Formula & System & Theory & Remark & Result \\
\hline
TiO2:Hf (rutile, 1 Hf_Ti in 8 f.u.) & coherent (110) epilayer on RuO2 substrate, SG Cm & r2SCAN+rVV10 & not checked against measurements; for one orientation of the dopants; its symmetry isn't settled & effective number of nearest neighbors around Hf 5.9; maximum deviation of hafnium from its ideal crystallographic position 0.02 Å; maximum deviation of oxygen from its ideal crystallographic position 0.11 Å \\
Ge-for-Sn substitution in suspended single-layer SnS with puckered (phosphorene-like) structure & - & r2SCAN+rVV10 & not checked against measurements & formation energy when neutral (from diamond-structure Ge and α-Sn) 0.49 eV \\
otherwise H-terminated Si(001)-2×1 & band of the antisymmetric Sn-H stretch of SnH3 bonded to Ge (2 modes per cell) at the reacting site after the step SnH4(g) → SnH3* + H* (at the two atoms of one dimer (bare Ge and bare Ge)), cell area 2.4 nm² & r2SCAN+rVV10 & the product may have lower forms & average length of the stretching bonds 1.712 Å; Cartesian force constant of the bonded pair projected onto the bond axis 12.6 eV/Å² \\
a shorted capacitor of wurtzite GaN (0001) between Mo(110) electrodes & 8 cation planes thick, bcc Mo strained to fit the film, abrupt single-domain model & r2SCAN+rVV10 & not checked against measurements & electrode ε_2 (lower principal value, matched to film, tensile +) 1.3 %; highest eigenvalue of the in-plane strain tensor of the electrode matched to the film (tension positive) 3.4 % \\